Simulation summary

* ZrTi2Pt3Si3 (P3m1), +2% biaxial strain in the (0001) plane, other dimensions held: HSE06 computed direct band gap 2.182 eV, orientationally averaged effective hole mass (harmonic average) 0.593 mₑ, strain-induced change in total energy 16.92 meV/atom, mean in-plane stress σ∥ (positive = tensile) 7.700 GPa
* PNO2F6 (C2/m), +2% biaxial strain parallel to (001), zero out-of-plane strain: HSE06+D3 computed direct band gap 5.655 eV, strain-induced change in total energy -0.460 meV/atom, mean in-plane stress σ∥ (positive = tensile) 0.535 GPa